Simulation summary

Calculations on the reaction PH3(g) → PH2* + H* (dissociative adsorption) at the two atoms of one dimer (bare Si and bare Si) on clean Si(001)-(2×1) with one top-layer P neighbour that is not bonded to the reaction site, at the nearest like site (2.36 nm² cell) with r2SCAN+rVV10 yield a transition-state interatomic distance of the P–Si bond made in the reaction of 2.28 Å, a transition-state interatomic distance of the H–Si bond made in the reaction of 2.08 Å, a TS bond length of the P–H bond that is cleaved of 1.57 Å and a lower bound on the size of the imaginary frequency along the reaction coordinate at the TS of 901 cm-1.
With r2SCAN+rVV10, we obtain for the reaction PH3(g) → PH2* + H* (dissociative adsorption) at the two atoms of one dimer (bare Si and bare Si) on clean Si(001)-2×1, with one Sn atom just under the site (2.36 nm² cell) a transition-state interatomic distance of the P–Si bond made in the reaction of 2.28 Å, a transition-state interatomic distance of the H–Si bond made in the reaction of 2.04 Å, a TS bond length of the P–H bond that is cleaved of 1.57 Å and a lower bound on the size of the imaginary frequency along the reaction coordinate at the TS of 912 cm-1.